Calculated properties

Calculations on Co2AlRh3S8 (space group No. 212) with r²SCAN+DMFT at 600 K with no U on the anions yield a photon energy at which an insulator's DMFT absorption coefficient reaches 5 μm⁻¹ of 1.2 eV, a solar absorptance α_s of the 200 nm insulating film (DMFT) of 77 %, a DMFT absorption coefficient at 633 nm of 23.8 per μm and a reflectance at a wavelength of 633 nm from dynamical mean-field theory of 39 %.

With r²SCAN+DMFT at 600 K with no U on the anions, we obtain for NiPdO3 (space group C2/m) a photon energy at which an insulator's DMFT absorption coefficient reaches 5 μm⁻¹ of 1.5 eV, a solar absorptance α_s of a 200 nm thick film (DMFT) of 68 %, a DMFT absorption coefficient at 633 nm of 15.2 per μm and a reflectance at a wavelength of 633 nm from dynamical mean-field theory of 32 %.

With PBEsol+DMFT at 600 K with no U on the anions, we obtain for MnSO4 (space group No. 63) a photon energy at which an insulator's DMFT absorption coefficient reaches 5 μm⁻¹ of 5.9 eV, a DMFT absorption coefficient at 633 nm of 0.0 per μm, a reflectance at a wavelength of 633 nm from dynamical mean-field theory of 7 %, an energy gap of the paramagnetic state in the DFT+DMFT calculation of optical properties of 4.3 eV and a solar absorptance α_s of the 200 nm insulating film (DMFT) of 0.00 %.